First-principles data

When a (110) slab of silver zinc telluride AgZnTe₂ (~9 Å thick) is calculated with DFT-HSE06, the density of states within about 0.2 eV of the Fermi level is 0.382 states/eV per atom.
We ran DFT-r2SCAN on the barium lanthanum copper oxide BaLaCuO₄ (space group I4mm) and found that its density of states within about 0.4 eV of the Fermi level is 0.262 states/eV per atom.
When the (001) surface of lanthanum nickel silicide La₂Ni₃Si₂ (space group C2/m) (film thickness 5.9 Å) is calculated with r²SCAN+rVV10 (remark: doubtful: it includes the strain energy of another functional's geometry), the surface energy is 1.68 J/m2.
When arsenic replacing aluminum (3-fold site) in D011 Al₃Ni (1 out of 24) is calculated with DFT-PBEsol, the density of states within about 0.4 eV of the Fermi level is 0.292 states/eV per atom.
We ran PET-OMAD-S (machine-learned potential) on lithium replacing copper (site 2 of 2) in famatinite-type AsCu₃Se₄ (1 out of 12) and found that its substitution energy is -1.37 eV.
When the neutral oxygen self-interstitial in rubidium iridium oxide Rb₄IrO₄ (space group I4/m) (36-atom supercell, referenced to the pure elements) is calculated with DFT-r2SCAN (remark: not the ground state; doubtful), the formation energy is -0.64 eV.
We ran DFT-HSE06 on the (010) surface of silver zinc indium telluride AgZnInTe₃ (space group Cm) (film thickness 6.7 Å) and found that its surface energy is 0.26 J/m2.
When TaW₄Mo intermetallic (space group P3̄m1) is calculated with DFT-PBEsol, the volume is 15.9 Å³/atom.